Computed values

DFT (PBE) predicts that a sheet of Mo2S3Se (+2% biaxial strain in its plane) (remark: doubtful) has an IP of 5.88 eV.